{"formula": "HfPdSi", "sg": "Pnma", "case": "(001) surface, 3.8 Å film", "xc": "PBEsol", "surface energy [J/m2]": 2.4}
{"formula": "SrAg2Si2", "sg": "I4/mmm", "case": "neutral Si interstitial, 25-atom cell", "xc": "PBEsol", "DOS within ~0.4 eV of EF [states/eV per atom]": 0.255}
{"formula": "ordered Ge1.5Si1.5N4", "sg": "#5", "case": "neutral missing Si atom (site 1 of 2), 28-atom cell, from the pure elements", "xc": "PBE", "remark": "doubtful: it includes the strain energy of another functional's geometry", "defect formation energy [eV]": 10.1}
{"formula": "InAlO3", "sg": "#194", "case": "N atom occupying an O lattice site (4-fold site), 1 in 18", "xc": "PBEsol", "calculated largest energy gap near the Fermi level [eV]": 1.982, "calculated ε(lowest unoccupied) − ε(highest occupied) [eV]": 0.000}
{"formula": "ZrTiInN (11-20) surface", "sg": "#187", "case": "4.8 Å film", "xc": "r2SCAN", "WF [eV]": 3.6}
{"formula": "WSiC2", "sg": "#160", "xc": "PBEsol", "lowest zone-centre optic mode frequency (negative when imaginary) [1/cm]": 133.2}
{"formula": "In3GaSe4", "case": "Sn substituting for In (site 3 of 3) in a sheet, 8.33% Sn", "xc": "PBEsol", "separation of the outermost nuclei along the surface normal [Å]": 5.344, "average distance from the impurity site to the 4 nearest atoms [Å]": 2.709, "relative variation of the area per atom [%]": 1.167}
{"formula": "Ni2MnGa", "sg": "I4/mmm", "case": "(100) surface, 3.7 Å film", "xc": "PBEsol", "surface energy [J/m2]": 2.1}
{"formula": "Ag2In", "sg": "R3m", "xc": "MACE-MPA-0 (machine-learned potential)", "mean atomic volume [Å³ per atom]": 20}
{"formula": "TiZrN2", "sg": "R-3m", "case": "neutral N vacancy, 28-atom cell, from the pure elements", "xc": "PBE", "defect formation energy [eV]": 2.7}
{"formula": "InGaPAs", "sg": "I212121", "case": "neutral Ga vacancy, 32-atom cell", "xc": "PBEsol", "mean outward relaxation of the nearest neighbours around the defect [Å]": -0.242, "maximum displacement of a host atom from its unrelaxed position [Å]": 0.393}
{"formula": "MgZn5O6", "sg": "P3m1", "case": "neutral Zn vacancy (site 3 of 5), 36-atom cell", "xc": "PBE", "remark": "doubtful: the moment doesn't fit the electron count, so bands are partly filled on this k-mesh", "total magnetic moment per cell [μB]": 1.752, "highest spin magnetic moment among all atomic sites [μB]": 0.321}